With revPBE, we obtain for the AuSe (010) surface (space group C2/m) (slab thickness = 5.6 Å) a work function of 4.3 eV.
Calculations on the AsGa₃PSb (010) surface (space group Imm2) (slab thickness = 6.1 Å) with WC yield a work function of 4.7 eV.
With DFT (PBEsol), we obtain for the Ni₂Pt (101̄1) surface (space group P3̄m1) (slab thickness = 6.4 Å) a work function of 5.2 eV.
With DFT (PBEsol), we obtain for the Fe₂MnNi₃ (001) surface (space group P2/m) (slab thickness = 12.2 Å) a work function of 5.0 eV.
Calculations on the (110) surface of Ni2CuZn (space group Fm-3m) (8.1 Å film) with DFT (PBE) yield a work function of 4.7 eV.
With RPBE, we obtain for a Sb atom occupying a S lattice site in a sheet of S₂W (at an equibiaxial in-plane strain of -2%, 1 of every 24 replaced) (remark: doubtful) a work function of 5.3 eV.
With DFT (PBEsol), we obtain for the (110) surface of TaVC2 (space group P4/mmm) (8.6 Å film) a work function of 3.9 eV.
Calculations on the (110) surface of HfTiNi2Sn2 (space group Pmn21) (7.6 Å film) with WC yield a work function of 3.8 eV.
Calculations on the GaS₈W₄ (001) surface (space group F4̄3m) (slab thickness = 9.8 Å) with revPBE yield a work function of 4.6 eV.
Calculations on the Fe₂KS₃ (110) surface (space group Cmcm) (slab thickness = 6.7 Å) with DFT (PBEsol) (remark: doubtful) yield a work function of 3.9 eV.
Calculations on the CHf₂Si (100) surface (space group Pmn2₁) (slab thickness = 9.6 Å) with DFT (PBEsol) yield a work function of 4.1 eV.
Calculations on the rock-salt NSc (001) surface (space group Fm3̄m) (slab thickness = 15.8 Å) with DFT-LDA yield a work function of 3.8 eV.
Calculations on the (110) surface of Pt2Mo-type MoNi2 (space group Immm) (8.4 Å film) with DFT (PBE) yield a work function of 5.0 eV.
Calculations on a film, in (010) orientation, of TaW (~9 Å thick ({110} of the parent cubic lattice), outermost Ta replaced by Nb) with DFT (PBE) yield a work function of 4.6 eV.
Calculations on the AuCd (112̄0) surface (space group P6̄m2) (slab thickness = 6.1 Å) with PBE+D3 yield a work function of 4.0 eV.
With AM05, we obtain for the CoFe₂Ni (110) surface (space group P4/mmm) (slab thickness = 8.1 Å) (remark: doubtful: the cells may differ in a second way, such as a distortion that only some of them made, so their differences needn't come from the stated change) a work function of 4.5 eV.